First-principles data

| compound | space group | method | heat of formation [eV atom⁻¹] |
|---|---|---|---|
| orthorhombic FeScTaO$_5$ | Pbca | r2SCAN+U | -3.03 |